First-principles data

When orthorhombic Ta3Rh4Pd intermetallic in Pmma, No. 51 is calculated with r2SCAN, the closest Ta–Rh contact distance is 2.69 Å and the closest Rh–Pd contact distance is 2.72 Å. We ran r2SCAN on monoclinic CuZnS2O8 in C2/m, No. 12 and found that its closest S–O contact distance is 1.46 Å, its closest Cu–O contact distance is 1.90 Å and its closest Zn–O contact distance is 1.99 Å. When tetragonal SrPt4Au8 intermetallic in I4/mmm, No. 139 is calculated with r2SCAN, the closest Pt–Au contact distance is 2.72 Å and the closest Sr–Au contact distance is 3.16 Å. When cubic calcium nickel germanide (Ca3Ni4Ge4) in I-43m, No. 217 is calculated with r2SCAN, the closest Ni–Ge contact distance is 2.28 Å and the closest Ca–Ge contact distance is 2.99 Å.